First-principles data

crystal & symmetry & case & method & remark & γ_surf [J m⁻²] \\
\hline
tetragonal Au2CuTa & P4/mmm, No. 123 & (110) surface, 8.2-Å-thick slab & BLYP & doubtful: it includes the strain energy of another functional's geometry & 1.19 \\